First-principles data

Task: estimate the SCAN0 result for vanadium substituting for Mo in Rb2MoO2S2 (C2/c, monoclinic) (1/4 substitution).
Answer: theoretical gap between the highest occupied and lowest unoccupied levels 2.640 eV, net spin magnetization integrated over the cell 1 μ_B and largest local spin magnetic moment μ_spin 0.344 μ_B

Task: estimate the HSEsol result for Mg substituting for Sc (Mg_Sc) (next to 12 Al, 1 Hf and 3 Sc) in Sc3HfAl8 (R3m, rhombohedral) (1/12 substitution).
Answer: N(E) within ~0.4 eV of EF 0.382 states/eV per atom